Simulation summary

Zr$_{3}$WRu$_{2}$Si$_{3}$(010) surface [Amm2] (thickness t = 5.9 Å) was studied in r2SCAN, where its vacuum work function equals 3.94 eV.

In experiments on Pd (Fm-3m), the work function is 4.97 eV (after 1000 h outgassing at 900 K, photoelectric). hexagonal close-packed palladium(10$\bar{1}$0) surface (thickness t = 14.4 Å) was studied in r2SCAN, where its vacuum work function equals 5.20 eV.

Within PBE+D3(BJ), a free-standing 2D crystal of TiSSe [P3m1] (layer count 1) (remark: doubtful) is found to have a vacuum work function of 5.47 eV.

Within PBE, FeB-type titanium monosilicide(100) surface (thickness t = 6.5 Å) is found to have a vacuum work function of 2.94 eV.

MnCo$_{2}$(0001) surface [P$\bar{3}$m1] (thickness t = 17.9 Å) was studied in LDA (remark: doubtful), where its vacuum work function equals 5.24 eV.

Within PBE, VNiSi(110) surface [F$\bar{4}$3m] (thickness t = 9.7 Å) is found to have a vacuum work function of 4.67 eV.

Within PBEsol+D3(BJ), the (11-20) surface of MgSiAs2 [P3m1] (6.0 Å film) is found to have a vacuum work function of 5.12 eV.

Within r2SCAN, a free-standing 2D crystal of TiWTe$_{3}$S (remark: doubtful) is found to have a vacuum work function of 4.98 eV.

Within LDA, Si$_{2}$CGe(11$\bar{2}$0) surface [R3m] (thickness t = 10.1 Å) is found to have a vacuum work function of 4.57 eV.

Within rSCAN, VCr$_{2}$O$_{6}$(001) surface [P4$_{2}$/mnm] (thickness t = 17.1 Å) is found to have a vacuum work function of 4.75 eV.

A neutral missing niobium atom (v$_{Nb}$) in a sheet of NbWS$_{4}$ (36-atom host supercell) was studied in r2SCAN, where its vacuum work function equals 5.98 eV.

A (0001)-cut slab of elemental lead (≈12-Å-thick layer) was studied in PW91, where its vacuum work function equals 3.87 eV.

Within PBE, a (110)-cut slab of nickel monoaluminide (thickness of about 14 Å, with substitution of the outermost Al by Mg) is found to have a vacuum work function of 4.02 eV.

Within PBE+D3(BJ), a sheet of HfSnS2Se2 [Pm] (2 layers) (remark: doubtful) is found to have a vacuum work function of 5.81 eV.

Within PBEsol, a neutral missing tin atom (v$_{Sn}$) in a sheet of SnSb$_{2}$Te$_{4}$ (28-atom host supercell) is found to have a vacuum work function of 4.96 eV.

TiW$_{2}$CN$_{2}$(11$\bar{2}$0) surface [P$\bar{6}$m2] (thickness t = 4.3 Å) was studied in r2SCAN, where its vacuum work function equals 4.20 eV.